{"formula": "Co1 Ni3 Pd1", "sg": "Cm", "xc": "HSE06", "net magnetic moment μ [μ_B/atom]": 0.98}
{"formula": "B2 Fe1 Mn2", "sg": "P4/mbm", "xc": "HISS", "net magnetic moment μ [μ_B/atom]": 1.64}
{"formula": "yttrium monosulfide", "case": "(001) surface slab, thickness ≈ 11 Å, Gd substituted for the outermost Y", "xc": "PBEsol", "net magnetic moment μ [μ_B/atom]": 1.73}
{"formula": "delafossite PdCoO2", "case": "(11-20) surface plane, 8.4-Å-thick slab", "xc": "BEEF-vdW", "net magnetic moment μ [μ_B/atom]": 0.13}
{"formula": "Mn1 O6 Pd2", "sg": "P-31m", "xc": "rev-vdW-DF2", "net magnetic moment μ [μ_B/atom]": 0.33}
{"formula": "Al2VO5", "sg": "Cmcm", "case": "(001) surface, 14.3 Å film", "xc": "r2SCAN", "net magnetic moment μ [μ_B/atom]": 0.12}
{"formula": "Cl6 Cr2 In1", "sg": "P-31m", "case": "(11-20) surface plane, 9.3-Å-thick slab", "xc": "r2SCAN", "net magnetic moment μ [μ_B/atom]": 0.78}
{"formula": "Al4 Co5 Ti1", "sg": "P4/mmm", "xc": "r2SCAN", "net magnetic moment μ [μ_B/atom]": 0.17}